Within DFT-r2SCAN, the Vac_La^{×} defect in ZnLaF5 in C2/c (28-atom cell, chemical potentials of the pure elements) is found to have an E_f of 19.0 eV. Within TM, the (11-20) surface of Ba2Pt in R-3m (11.3 Å film) (remark: doubtful: it includes the strain energy of another functional's geometry) is found to have an E_surf of 0.6 J/m^2. Within DFT-r2SCAN, the (100) surface of AgAl3 in P4/nmm (7.2 Å film) is found to have an E_surf of 1.0 J/m^2. Within BEEF-vdW, the Pd2PtHf(100) surface in I4/mmm (9.9 Å thick) is found to have a calculated energy gap of 0.0 eV. Within DFT-PBEsol, the N_O defect (site 3 of 4) in tetragonal gadolinium molybdate (sublattice concentration 1/24) is found to have a M_tot per cell of 29 μB and a highest spin magnetic moment among all atomic sites of 6.861 μB. the CuBaAs(001) surface in P213 (16.5 Å thick) was studied in DFT-PBEsol, where its electron affinity (EA) equals 2.2 eV. Within r2SCAN+D3(BJ), Sn3TeSe8 in R-3m (remark: doubtful: the gap is so narrow that the bands may be crossed or inverted) is found to have a calculated minimum direct band gap of 0.773 eV. Within DFT-r2SCAN, the Y_Mo^{×} defect in MoY3C3 in Cmcm (28-atom supercell) is found to have a N(E) within ~0.4 eV of E_F of 0.342 states/eV per atom. Within EV93, the Cu_Ag defect in AgAu2Pd5 in Pbam (sublattice concentration 1/4) is found to have a N(E) within ~0.4 eV of E_F of 1.069 states/eV per atom. The Vac_Se^{×} defect (site 3 of 7) in ordered HfS0.25Se1.75 in Pm (24-atom supercell) was studied in optB88-vdW (remark: doubtful: the moment doesn't fit the electron count, so bands are partly filled on this k-mesh), where its M_tot per cell equals 1.567 μB and its highest spin magnetic moment among all atomic sites equals 0.405 μB. The Y_Ca defect in calcium dioxide in C2/c (dopant: Y, 5.56%) was studied in SOGGA, where its calculated largest E_g near the Fermi energy equals 1.970 eV and its calculated E_gap (HOMO-LUMO) equals 0.000 eV. The O_i^{×} defect in AlMoSr2O6 in Fm-3m (40-atom cell, chemical potentials of the pure elements) was studied in DFT-PBEsol, where its E_f equals 0.8 eV. Within DFT-HSE06, the Vac_S^{×} defect (5-fold site) in Sr2SiS4 in Ama2 (28-atom supercell) is found to have an average outward movement of the atoms coordinating the defect site of -0.331 Å and a displacement d_max of the most displaced host atom of 0.395 Å. The Vac_O^{×} defect (next to 2 Ta) in ordered KTa0.75Nb0.25O3 in Im-3m (40-atom supercell) was studied in DFT-HSE06, where its calculated largest E_g near the Fermi energy equals 2.026 eV, its calculated E_gap (HOMO-LUMO) equals 0.000 eV, its M_tot per cell equals 2 μB and its highest spin magnetic moment among all atomic sites equals 0.142 μB. Ge5Sn2C in Cmm2 was studied in DFT-PBEsol, where its cell volume per atom equals 22 Å3/atom. Within DFT-HSE06, Cu2SnP2 in P-3m1 is found to have a calculated energy gap of 0.0 eV. MoOCl4 in I4 was studied in vdW-DF-cx, where its calculated largest E_g near the Fermi energy equals 1.289 eV and its calculated E_gap (HOMO-LUMO) equals 1.289 eV. the ordered Hf0.7Zr0.3(100) surface in Immm (9.6 Å thick) was studied in DFT-HSE06 (remark: doubtful: it includes the strain energy of another functional's geometry), where its E_surf equals 1.8 J/m^2. Within HSEsol, a neutral Sb vacancy (4-fold site) in Sr2Rh4NiSb3 in P-4m2 (30-atom cell) is found to have a N(E) within ~0.4 eV of E_F of 0.424 states/eV per atom, a spin polarization ratio near the Fermi energy of -16.79 %, a M_tot per cell of 4.24 μB and a highest spin magnetic moment among all atomic sites of 1.275 μB. Within optB88-vdW, the PdMoHf4(110) surface in P4/mmm (9.4 Å thick) is found to have a calculated energy gap of 0.0 eV. Ni3PtS4 in Fmmm was studied in DFT-PBEsol, where its formation enthalpy equals -0.4 eV/atom. Within LAK, the Ti_Ni defect in B2 nickel monoaluminide (sublattice concentration 1/16) (remark: doubtful: it includes the strain energy of another functional's geometry) is found to have an energy of substitution of 1.7 eV. The S_Br defect in Ag3Br2Cl2 in P-1 (sublattice concentration 1/10) was studied in DFT-r2SCAN, where its a equals 3.995 Å, its unit-cell edge length b equals 6.570 Å, its length of lattice vector c equals 6.736 Å, its doped-site bond distance d_avg, averaged over the 4 nearest neighbours equals 2.498 Å and its ΔV_atom/V_atom equals -1.040 %. Sn4Ni2Co in R-3m was studied in DFT-HSE06, where its N(E) within ~0.4 eV of E_F equals 0.371 states/eV per atom.